Pd4Ge (space group P4/nbm), at the lattice parameters of Au4Ge
functional: optB88-vdW
remark: doubtful
D(E) averaged from about 0.2 eV below to about 0.2 eV above EF: 0.478 states/eV per atom

Hf2Cr2C3 (space group R3m), ε_biax = +2% in the (10-10) plane
functional: AM05
remark: doubtful: the average over energy may be far from the value at the Fermi level itself, and can even change the other way
D(E) averaged from about 0.2 eV below to about 0.2 eV above EF: 0.315 states/eV per atom

Hg4Au (space group I4/mmm), at the lattice parameters of AuAg4
functional: DFT (PBEsol)
D(E) averaged from about 0.2 eV below to about 0.2 eV above EF: 0.336 states/eV per atom

PbGe9 (space group I-4m2), ε_biax = +0.5% in the (100) plane
functional: DFT (PBEsol)
D(E) averaged from about 0.2 eV below to about 0.2 eV above EF: 0.095 states/eV per atom
E_strained − E_unstrained: 0.312 meV per atom
mean in-plane stress (negative in compression): 0.526 GPa